First-principles data

[r2SCAN+rVV10//rev-vdW-DF2] surface step MoOF4* + Al* → MoOF3* + AlF* on the (110) face of molybdenum (remark: this method puts whole depositions too far uphill): reaction energy (each species adsorbed separately) = -1.19 eV
[r2SCAN+rVV10//rev-vdW-DF2] the reaction CH3C(CH2)CHC(CH3)CH2O* → dmpd* + O* on Ru(0001), dmpd: 2,4-dimethylpentadienyl (remark: not checked against measurements): reaction energy (each species adsorbed separately) = -1.26 eV